Computed values

- Zr<sub>9</sub>VO<sub>20</sub> (P1): r2SCAN+U (on a learned potential's structures, which DFT didn't relax again where its forces were small, with any size correction from that potential's own relaxations) copper interstitial migration energy along the most favorable pathway 1.271 eV
- CsNbSBr<sub>4</sub> (C2): HSE06+D3 theoretical E<sub>g</sub> 2.7 eV
- Ag3BiSe4 (I-42m), (100) surface: r2SCAN+rVV10 surface energy γ 0.4 J/m2
- (10-10) ZnTi<sub>4</sub>N<sub>3</sub> surface (P6<sub>3</sub>/mmc): DFT (LDA) WF 3.5 eV
- (110) BaSrZnWO<sub>6</sub> surface (F-43m): DFT-r2SCAN surface energy γ 1.0 J/m2
- Sc<sub>3</sub>SbSe<sub>2</sub> (C2/c): r2SCAN+rVV10 E<sub>form</sub> -1.6 eV atom⁻¹
- MnGe<sub>2</sub>Se<sub>4</sub> (C2/m): HSE06+D3 V/N 24 Å³ per atom
- TiVO4 (C2/m): DFT-r2SCAN V/N 10 Å³ per atom
- (110) LaMg<sub>4</sub>Cu<sub>2</sub> surface (P4<sub>2</sub>/mnm): DFT-r2SCAN surface energy γ 0.9 J/m2
- MoTeSe (P-3m1): optB86b-vdW E<sub>form</sub> -0.4 eV atom⁻¹
- AsSe2 (C2): r2SCAN+D4 shear elastic modulus 9 GPa, Young's modulus (Y) 22 GPa
- Y<sub>3</sub>SnSe<sub>2</sub> (C2/c): DFT-r2SCAN E<sub>form</sub> -1.7 eV atom⁻¹
- ilmenite sodium bismuthate, neutral oxygen monovacancy (V<sub>O</sub>), O-rich limit: DFT-r2SCAN energy of formation 1.6 eV
- Rb<sub>2</sub>InGe<sub>4</sub>As<sub>7</sub> (Cm): DD-RSH-CAM with spin-orbit coupling theoretical lowest direct band-to-band transition energy minus band gap in DD-RSH-CAM 0.05 eV
- (001) Sr<sub>3</sub>Si<sub>2</sub>O<sub>7</sub> surface (I4/mmm): DFT-r2SCAN surface energy γ 0.6 J/m2
- Hf<sub>2</sub>OsRh (Fm-3m): DFT-r2SCAN E<sub>form</sub> -0.8 eV atom⁻¹
- (111) cerium tetraboride surface (P4/mbm): DFT-PBEsol WF 3.0 eV
- Hg<sub>2</sub>AuAlSe<sub>4</sub> (I-42m): r2SCAN+rVV10 V/N 26 Å³ per atom
- rhombohedral Bi2Te3 (R-3m), (0001) surface: DFT-r2SCAN VBM depth below vacuum 5.7 eV; vs measured: Bi2Te3 (R-3m): ionisation energy = 5.3 eV (photoemission threshold)
- (11-3) Dy<sub>2</sub>Ir<sub>2</sub>Sn surface (C2/c): DFT-r2SCAN WF 3.8 eV
- (110) cadmium germanium phosphide chalcopyrite surface: DFT-r2SCAN VBM depth below vacuum 5.6 eV
- Sr<sub>2</sub>Co<sub>2</sub>I (P6<sub>3</sub>/mmc): DFT-r2SCAN mass per unit volume 5.13 g cm⁻³, cohesion energy 3.33 eV atom⁻¹, Fermi-level density of states 0.268 per eV per atom
- KZnScTe<sub>3</sub> (Cmcm): r2SCAN+rVV10 mass per unit volume 4.85 g cm⁻³, energy above the lowest-energy combination of other phases 7 meV atom⁻¹, cohesion energy 3.55 eV atom⁻¹
- BaCuTe<sub>2</sub> (P2<sub>1</sub>/c): r2SCANh V/N 30 Å³ per atom